Crystal & Symmetry & Case & Theory & Result & observed \\
\hline
Cu2MgSnS4 & P-3m1 & at 2 GPa & PBE & computed bandgap 0.0 eV & Cu2MgSnS4 (I-42m) at ambient pressure: band gap 1.6 eV \\
SnZrSr$_2$O$_6$ & I4/m & +0.75% biaxial strain in the (001) plane & r²SCAN & CBM effective mass 0.53 mₑ & - \\
GeSi$_4$ & R3m & +3% uniaxial strain along [11-20] & PBE & computed bandgap 0.2 eV & Si0.8Ge0.2 (alloy, amorphous): optical gap 1.62 eV (film, hydrogenated (a-Si1-xGex:H), glow discharge) \\
PdIn & Pm-3m & at 2.5 GPa & PET-MAD-S 1.6 (machine-learned potential) & volume per atom 17 Å^3/atom & - \\